First-principles data

Within HSE06 ΔSCF on r²SCAN geometries, a metal with a share of the trapped electrons at an O vacancy holding one H (charge -1; with two electrons trapped on metals) in melt-quenched amorphous InGaZnO$_{4}$ (quench rate 270 K/ps) (remark: not checked against measurements; a learned potential made the glass; without the cell's charged background, about 0.2 eV higher per unit of positive charge; most sites may ionize in a larger cell; some sites aren't minima in HSE06; most sites include a lasting rearrangement of the glass; most sites are probably less stable than at charge +1) is found to have an In 3d binding energy minus its mean value in the defect-free film (averaged over 25 In sites) of -0.42 eV, a lowest In 3d chemical shift from the mean indium binding energy in the defect-free film (25 sites where the atom is indium) of -1.20 eV, a XPS binding-energy shift of In 3d from the indium average in the defect-free film (highest value among 25 sites where the probed atom is In) of 0.46 eV, an In 3d ⟨ΔE$_{b}$⟩ over the 9 sites with bonds to 3 O (zero at the mean In binding energy of the film without defects) of -0.40 eV, an In 3d ⟨ΔE$_{b}$⟩ over the 8 sites with bonds to 4 O (zero at the mean In binding energy of the film without defects) of -0.51 eV and an In 3d ⟨ΔE$_{b}$⟩ over the 6 sites with bonds to 5 O (zero at the mean In binding energy of the film without defects) of -0.51 eV.
An In atom (bonded to 4 O at 1.95 to 2.20 Å; 3.1 Å from the defect's centre; 0.7 Å into the amorphous SiO2 from the interface) at an O vacancy with added H (charge +3; 1.2 Å into the amorphous InGaZnO4 from the interface) in a stack of amorphous SiO$_{2}$ on an amorphous InGaZnO$_{4}$ substrate was studied in r²SCAN ΔSCF on HSE06 geometries (remark: atoms' shifts narrowly missed their lab check; one small model of the interface; includes a wider rearrangement of the stack; atoms move off their sites; the passivant doesn't stay bonded at the defect; a final state kept from drawing electrons into an empty level), where its change in the same atom's In 3d binding energy on introducing the defect equals 1.52 eV.
An In atom (with a share of the trapped electrons; neighbours O at 2.22, 2.27, 2.29, 2.31 and 2.31 Å; nearest metal Zn at 2.68 Å; 4.77 Å from the defect) at interstitial H (charge -1; as a hydroxyl; nearest metals Zn at 2.4 Å, Zn at 2.4 Å, In at 2.7 Å, In at 2.7 Å and Ga at 2.7 Å) in amorphous oxide with a metal composition of In:Ga:Zn = 5:1:3 was studied in HSE06 ΔSCF on r²SCAN geometries (remark: not checked against measurements; a learned potential made the glass; it may ionize in a larger cell; metals trap two of the electrons, and in HSE06 such forms are almost never as stable as charge +1; without the cell's charged background, about 0.2 eV higher per unit of positive charge), where its E$_{B}$(In 3d) − ⟨E$_{B}$(In 3d, defect-free film)⟩ equals -0.55 eV.
Within r²SCAN ΔSCF, an In atom (neighbours O at 2.05, 2.21, 2.24 and 2.30 Å; H at 1.72 Å; nearest metal Zn at 3.02 Å; 1.72 Å from the defect) at an O vacancy holding two H (charge 0; as two H on metals; the missing O was bonded to 1 In, 1 Ga and 2 Zn; nearest metals Ga at 1.8 Å, Zn at 1.8 Å, Zn at 2.5 Å, In at 2.9 Å and Zn at 3.5 Å) in amorphous oxide with a metal composition of In:Ga:Zn = 1:3:6 (remark: not checked against measurements; a learned potential made the glass; includes a lasting rearrangement of the glass) is found to have an E$_{B}$(In 3d) − ⟨E$_{B}$(In 3d, defect-free film)⟩ of 0.13 eV.
An In atom (bonded to 1 H at 1.76 Å, 1 O at 2.24 Å and 2 As at 2.57 to 2.63 Å; 1.0 Å into the InAs from the interface) in a stack of In-terminated InAs(001)/HfO$_{2}$ heterostructure was studied in PBEsol ΔSCF on HSE06 geometries (remark: atoms' shifts narrowly missed their lab check; one small model of the interface), where its In 3d BE shift (reference: mean peak position inside the InAs) equals -0.09 eV, its initial-state shift ΔE$_{B}$ of the In 3d level relative to its mean in the interior of the InAs equals -0.31 eV and its total minus initial-state In 3d core-level shift (both relative to the mean line inside the InAs) equals 0.22 eV.
Within LAK ΔSCF on r²SCAN geometries, an In atom (with a share of the trapped electrons; neighbours O at 2.10, 2.20, 2.30 and 2.42 Å; nearest metal Zn at 2.58 Å; 3.84 Å from the defect) at interstitial H (charge -1; as a hydroxyl; nearest metals Zn at 2.4 Å, Zn at 2.5 Å, Ga at 2.5 Å, Ga at 2.8 Å and In at 3.2 Å) in amorphous oxide with a metal composition of In:Ga:Zn = 1:1:4 (remark: not checked against measurements; a learned potential made the glass; it may ionize in a larger cell; metals trap two of the electrons, and in HSE06 such forms are almost never as stable as charge +1; includes a lasting rearrangement of the glass; without the cell's charged background, about 0.2 eV higher per unit of positive charge) is found to have an E$_{B}$(In 3d) − ⟨E$_{B}$(In 3d, defect-free film)⟩ of -0.51 eV.
Within r²SCAN ΔSCF, Na$_{\mathrm{In}}$ in c-In$_{2}$O$_{3}$ (charge 0, on the In site with 6 O at 2.13 to 2.23 Å, atom: In with 5 O at 2.08 to 2.21 Å, 3.4 Å from the defect) (remark: such values missed their lab check, which had only other elements) is found to have an indium 3d core-electron binding energy minus its value at the same site in the defect-free lattice of 0.14 eV, an In 3d XPS chemical shift vs. the mean of all indium sites in the defect-free crystal of 0.16 eV, an initial-state In 3d binding-energy shift with respect to the corresponding site in the pristine crystal of 0.18 eV and a final-state relaxation contribution to the In 3d BE shift from the perfect-lattice value at the same site of -0.04 eV.
Within HSE06 ΔSCF on r²SCAN geometries, an In atom (with a share of the trapped electrons; neighbours O at 2.14, 2.15, 2.20 and 2.34 Å; nearest metal Ga at 2.69 Å; 1.87 Å from the defect) at an O vacancy holding one H (charge -1; as H on metal; the missing O was bonded to 1 In, 1 Ga and 2 Zn; nearest metals Ga at 1.5 Å, In at 1.9 Å, Zn at 2.2 Å, In at 3.0 Å and In at 3.6 Å) in amorphous In-Ga-Zn oxide (In:Ga:Zn = 2:1:2) (remark: not checked against measurements; a learned potential made the glass; metals trap two of the electrons, and in HSE06 such forms are almost never as stable as charge +1; without the cell's charged background, about 0.2 eV higher per unit of positive charge) is found to have an E$_{B}$(In 3d) − ⟨E$_{B}$(In 3d, defect-free film)⟩ of -0.23 eV.
An In atom (neighbours O at 2.09, 2.18, 2.20, 2.22, 2.24 and 2.25 Å; nearest metal Zn at 2.79 Å) in a-InZnO (In:Zn = 1:5) (no defects, quench #1) was studied in r²SCAN ΔSCF (remark: not checked against measurements; a learned potential made the glass), where its E$_{B}$(In 3d) − ⟨E$_{B}$(In 3d, defect-free film)⟩ equals -0.29 eV.
Within PBEsol ΔSCF on r²SCAN geometries, the V$_{\mathrm{In}}$-H$_{\mathrm{i}}$ associate in zinc-blende InP (F$\bar{4}$3m) (charge -2, atom: In with 4 P at 2.52 to 2.60 Å, 4.1 Å from the defect) (remark: such values missed their lab check, which had only other elements; one k-point can split like atoms by about 0.3 eV) is found to have an In 3d core-level shift (CLS) referenced to the ideal bulk crystal of -0.60 eV.
Within HSE06 ΔSCF on r²SCAN geometries, an In atom (with a share of the trapped electrons; neighbours O at 2.16, 2.18, 2.19 and 2.38 Å; nearest metal In at 2.86 Å; 2.07 Å from the defect) at an O vacancy holding one H (charge -1; as H on metal; the missing O was bonded to 1 In, 1 Ga and 2 Zn; nearest metals In at 1.7 Å, In at 2.1 Å, Zn at 2.2 Å, Ga at 2.7 Å and Zn at 3.2 Å) in amorphous oxide with a metal composition of In:Ga:Zn = 1:1:2 (remark: not checked against measurements; a learned potential made the glass; metals trap two of the electrons, and in HSE06 such forms are almost never as stable as charge +1; includes a lasting rearrangement of the glass; without the cell's charged background, about 0.2 eV higher per unit of positive charge) is found to have an E$_{B}$(In 3d) − ⟨E$_{B}$(In 3d, defect-free film)⟩ of -0.40 eV.
Within HSE06 ΔSCF on r²SCAN geometries, an In atom (with a share of the trapped electrons; neighbours O at 2.07, 2.17 and 2.32 Å; nearest metal Zn at 2.65 Å; 2.45 Å from the defect) at interstitial H (charge -1; as a hydroxyl; nearest metals In at 2.4 Å, In at 2.5 Å, In at 2.6 Å, In at 2.9 Å and In at 3.1 Å) in amorphous oxide with a metal composition of In:Ga:Zn = 10:1:1 (remark: not checked against measurements; a learned potential made the glass; it may ionize in a larger cell; metals trap two of the electrons, and in HSE06 such forms are almost never as stable as charge +1; without the cell's charged background, about 0.2 eV higher per unit of positive charge) is found to have an E$_{B}$(In 3d) − ⟨E$_{B}$(In 3d, defect-free film)⟩ of -0.58 eV.
Within HSE06 ΔSCF on r²SCAN geometries, an In atom (with a share of the trapped electrons; neighbours O at 2.23, 2.31, 2.33, 2.33 and 2.41 Å; nearest metal In at 2.94 Å; 1.62 Å from the defect) at an O vacancy (charge 0; the missing O was bonded to 2 In and 1 Ga; nearest metals In at 1.6 Å, In at 1.8 Å, Ga at 2.8 Å, In at 3.2 Å and In at 3.9 Å) in amorphous oxide with a metal composition of In:Ga:Zn = 4:1:1 (remark: not checked against measurements; a learned potential made the glass; includes a lasting rearrangement of the glass) is found to have an E$_{B}$(In 3d) − ⟨E$_{B}$(In 3d, defect-free film)⟩ of -0.04 eV.
Within PBEsol ΔSCF on r²SCAN geometries, the Ge$_{\mathrm{Si}}$-In$_{\mathrm{Si}}$ associate in diamond cubic Si (charge -1, atom: In with 3 Si at 2.51 Å and 1 Ge at 2.55 Å, part of the defect) (remark: such values missed their lab check, which had only other elements; one k-point can split like atoms by about 0.3 eV) is found to have an In 3d XPS chemical shift vs. In on the Si site (q = -1) of 0.02 eV.
An In atom (neighbours O at 2.03, 2.04 and 2.09 Å; H at 1.75 Å; nearest metal Zn at 3.21 Å; 1.75 Å from the defect) at interstitial H (charge -1; as H on metal; nearest metals In at 1.7 Å, In at 2.1 Å, Zn at 2.5 Å, In at 3.2 Å and In at 3.4 Å) in amorphous oxide with a metal composition of In:Ga:Zn = 2:1:1 was studied in HSE06 ΔSCF on r²SCAN geometries (remark: not checked against measurements; a learned potential made the glass; usually not the lowest form at this charge; includes a lasting rearrangement of the glass; without the cell's charged background, about 0.2 eV higher per unit of positive charge), where its E$_{B}$(In 3d) − ⟨E$_{B}$(In 3d, defect-free film)⟩ equals 0.15 eV.
Within r²SCAN ΔSCF, an In atom (with a share of the trapped electrons; neighbours O at 2.10, 2.19, 2.32, 2.34 and 2.47 Å; nearest metal In at 2.84 Å; 2.22 Å from the defect) at an O vacancy (charge 0; the missing O was bonded to 4 In; nearest metals In at 2.1 Å, In at 2.2 Å, In at 2.6 Å, In at 2.7 Å and Zn at 3.3 Å) in amorphous In-Zn oxide (In:Zn = 5:1) (remark: not checked against measurements; a learned potential made the glass; the structure isn't a minimum in HSE06) is found to have an E$_{B}$(In 3d) − ⟨E$_{B}$(In 3d, defect-free film)⟩ of -0.19 eV.
Within r²SCAN ΔSCF, an In atom (neighbours O at 2.05, 2.11, 2.12, 2.20, 2.23 and 2.27 Å; nearest metal Ga at 2.85 Å; 2.73 Å from the defect) at interstitial H (charge +1; as a hydroxyl; nearest metals In at 2.5 Å, In at 2.7 Å, In at 2.7 Å, In at 2.9 Å and In at 3.0 Å) in amorphous In-Ga oxide (In:Ga = 3:1) (remark: not checked against measurements; a learned potential made the glass; includes a lasting rearrangement of the glass; without the cell's charged background, about 0.2 eV higher per unit of positive charge) is found to have an E$_{B}$(In 3d) − ⟨E$_{B}$(In 3d, defect-free film)⟩ of -0.44 eV.
An In atom (with a share of the trapped electrons; neighbours O at 2.08, 2.12, 2.19, 2.20 and 2.34 Å; nearest metal Ga at 3.07 Å; 2.19 Å from the defect) at an O vacancy holding one H (charge -1; as H on metal; the missing O was bonded to 3 In; nearest metals In at 1.5 Å, In at 2.2 Å, Ga at 2.5 Å, In at 2.7 Å and In at 3.5 Å) in amorphous oxide with a metal composition of In:Ga:Zn = 3:1:2 was studied in LAK ΔSCF on r²SCAN geometries (remark: not checked against measurements; a learned potential made the glass; it may ionize in a larger cell; metals trap two of the electrons, and in HSE06 such forms are almost never as stable as charge +1; includes a lasting rearrangement of the glass; without the cell's charged background, about 0.2 eV higher per unit of positive charge), where its E$_{B}$(In 3d) − ⟨E$_{B}$(In 3d, defect-free film)⟩ equals -0.23 eV.
Within LAK ΔSCF on r²SCAN geometries, the metal atom (of those within 4 Å) whose 1s level changes most at an O vacancy (charge +2) in amorphous oxide with a metal composition of In:Ga:Zn = 5:1:6 (remark: not checked against measurements; a learned potential made the glass; without the cell's charged background, about 0.2 eV higher per unit of positive charge; some sites aren't minima in HSE06; some sites include a lasting rearrangement of the glass) is found to have an In 3d binding energy minus its mean value in the defect-free film (averaged over 8 In sites) of 0.32 eV, a lowest In 3d chemical shift from the mean indium binding energy in the defect-free film (8 sites where the atom is indium) of -0.01 eV, a XPS binding-energy shift of In 3d from the indium average in the defect-free film (highest value among 8 sites where the probed atom is In) of 0.52 eV, an In 3d ⟨ΔE$_{b}$⟩ over the 4 sites with bonds to 4 O (zero at the mean In binding energy of the film without defects) of 0.36 eV and an In 3d ⟨ΔE$_{b}$⟩ over the 3 sites with bonds to 5 O (zero at the mean In binding energy of the film without defects) of 0.31 eV.
An In atom (with a share of the trapped electrons; neighbours O at 2.12, 2.16, 2.20 and 2.24 Å; nearest metal In at 2.87 Å; 2.98 Å from the defect) at interstitial H (charge -1; as a hydroxyl; nearest metals In at 2.7 Å, In at 2.7 Å, Ga at 2.9 Å, In at 3.0 Å and In at 3.0 Å) in a-InGaO (In:Ga = 1:1) was studied in r²SCAN ΔSCF (remark: not checked against measurements; a learned potential made the glass; metals trap two of the electrons, and in HSE06 such forms are almost never as stable as charge +1; without the cell's charged background, about 0.2 eV higher per unit of positive charge), where its E$_{B}$(In 3d) − ⟨E$_{B}$(In 3d, defect-free film)⟩ equals -0.52 eV.
Within LAK ΔSCF on r²SCAN geometries, an In atom (with a share of the trapped electrons; neighbours O at 2.04, 2.18, 2.19 and 2.50 Å; nearest metal Ga at 2.94 Å; 4.62 Å from the defect) at an O vacancy holding one H (charge -1; as H on metal; the missing O was bonded to 2 In and 2 Ga; nearest metals In at 2.0 Å, In at 2.3 Å, Ga at 2.3 Å, Ga at 2.3 Å and In at 2.9 Å) in amorphous oxide with a metal composition of In:Ga:Zn = 3:2:1 (remark: not checked against measurements; a learned potential made the glass; it may ionize in a larger cell; metals trap two of the electrons, and in HSE06 such forms are almost never as stable as charge +1; without the cell's charged background, about 0.2 eV higher per unit of positive charge) is found to have an E$_{B}$(In 3d) − ⟨E$_{B}$(In 3d, defect-free film)⟩ of -0.98 eV.
An In atom (neighbours O at 2.05, 2.09, 2.14, 2.18 and 2.32 Å; nearest metal Zn at 2.99 Å; 2.54 Å from the defect) at an O vacancy (charge +2; the missing O was bonded to 3 In and 1 Zn; nearest metals Zn at 2.1 Å, In at 2.2 Å, In at 2.5 Å, In at 2.7 Å and Zn at 3.4 Å) in a-InZnO (In:Zn = 1:1) was studied in r²SCAN ΔSCF (remark: not checked against measurements; a learned potential made the glass; without the cell's charged background, about 0.2 eV higher per unit of positive charge), where its E$_{B}$(In 3d) − ⟨E$_{B}$(In 3d, defect-free film)⟩ equals 0.34 eV.
An In atom (neighbours O at 2.11, 2.23, 2.24, 2.25 and 2.62 Å; H at 1.73 Å; nearest metal Ga at 3.12 Å; 1.73 Å from the defect) at interstitial H (charge -1; as H on metal; nearest metals In at 1.7 Å, Ga at 2.6 Å, Zn at 2.7 Å, Ga at 2.8 Å and Zn at 3.1 Å) in amorphous In-Ga-Zn oxide (In:Ga:Zn = 2:1:3) was studied in r²SCAN ΔSCF (remark: not checked against measurements; a learned potential made the glass; usually not the lowest form at this charge; includes a lasting rearrangement of the glass; without the cell's charged background, about 0.2 eV higher per unit of positive charge), where its E$_{B}$(In 3d) − ⟨E$_{B}$(In 3d, defect-free film)⟩ equals -0.06 eV.
An In atom (with a share of the trapped electrons; neighbours O at 2.08, 2.09, 2.24 and 2.29 Å; nearest metal Zn at 2.58 Å; 1.68 Å from the defect) at an O vacancy (charge 0; the missing O was bonded to 3 In and 1 Zn; nearest metals In at 1.7 Å, Zn at 1.8 Å, In at 2.2 Å, In at 3.0 Å and In at 3.3 Å) in a-InZnO (In:Zn = 2:1) was studied in HSE06 ΔSCF on r²SCAN geometries (remark: not checked against measurements; a learned potential made the glass; it may ionize in a larger cell), where its E$_{B}$(In 3d) − ⟨E$_{B}$(In 3d, defect-free film)⟩ equals -1.11 eV.